Calculated properties

| Formula | Space group | Method | Mean atomic volume [A^3/atom] |
|---|---|---|---|
| KMoF₄ | #71 | r²SCAN | 16.3 |
| LaCoZn₂ | #63 | GGA-PBE | 18.6 |